Simulation summary

When AlSbO4 [I41md] is calculated with r2SCAN (remark: signs depend on the cell's orientation), the piezoelectric constant d15 is -0.3 pC/N, the piezoelectric constant d31 is 0.1 pC/N and the piezoelectric constant d33 is -0.1 pC/N. We ran r²SCAN+U on Mg2VO4 [I41/amd] and found that its heat capacity per unit mass at 300 K is 0.793 J g⁻¹ K⁻¹. When KPb [I41/acd] is calculated with r2SCAN, the highest LO frequency of the IR-active modes is 116 cm⁻¹. We ran r2SCAN on ordered In1.75Ga0.25O3 [C2/c] and found that its static dielectric constant ε_0 is 10.9.